DFT results

A Ge$_{\mathrm{Sb}}$ center in orthorhombic antimony triselenide (on the 4c site with 6 Se neighbours at a mean 2.95 Å) was studied in DD-RSH-CAM, where its nearest-neighbor Ge-Se distance (charge state +3) equals 2.34 Å, its Ge off-site displacement, q = +3 equals 0.93 Å, its nearest-neighbor Ge-Se distance (charge state -1) equals 2.58 Å and its Ge off-site displacement, q = -1 equals 0.07 Å.